DFT results

Crystal & Space group & Case & Method & Result \\
\hline
Hf2ZrWN4 & P3m1 & at 5 GPa & RPBE & calculated band gap E_g 0.00 eV \\
CuAu-ordered Ga2AsP & P-4m2 & +3% biaxial strain in the (001) plane, other dimensions held & PBE & E_strained − E_unstrained 17.61 meV atom⁻¹; average in-plane normal stress (+ tensile, − compressive) 4.130 GPa \\
rhombohedral CaSnSe2 & #166 & - & PBE & calculated direct band gap 0.961 eV \\
HfMoCN & P3m1 & - & SevenNet-l3i5 (machine-learned potential) & volume per atom 11.1 Å³/atom \\